Computed values

Task: estimate the r²SCAN+D3(BJ) result for HfZrS6 (Pm).
Answer: reflectance at 589 nm 27.68 %, refractive index at 589 nm 3.204, extinction coefficient at 589 nm 0.216, refractive index at 193 nm 2.109 and extinction coefficient at 193 nm 2.013

Q: What does r²SCAN+D3(BJ) give for rhombohedral HfSe₆VZr (R3, #146)?
A: The reflectance at 589 nm is 36.10 %, the refractive index at 589 nm is 3.209, the extinction coefficient at 589 nm is 1.540, the refractive index at 193 nm is 1.652 and the extinction coefficient at 193 nm is 1.740.

Task: estimate the r²SCAN-L result for tetragonal AsFePd (P4/nmm, #129).
Answer: reflectance at 589 nm 48.23 %, refractive index at 589 nm 3.418, extinction coefficient at 589 nm 2.625, refractive index at 193 nm 1.836 and extinction coefficient at 193 nm 1.919

Q: What does r²SCAN give for tetragonal CMo₂PrSi₂ (P4/mmm, #123) (-2.25% biaxial strain parallel to (001))?
A: The reflectance at 589 nm is 51.38 %, the refractive index at 589 nm is 3.193, the extinction coefficient at 589 nm is 2.947, the refractive index at 193 nm is 1.926 and the extinction coefficient at 193 nm is 2.407.